Calculated properties

| Formula | Space group | System | Functional | Volume [Å³ per atom] |
|---|---|---|---|---|
| trigonal InGa3P3As | P3m1 | - | PET-OMAD-S (machine-learned potential) | 22.1 |
| orthorhombic titanium silicide (TiSi) | Cmmm | +1.5% (001) biaxial strain | DFT-r2SCAN | 14.7 |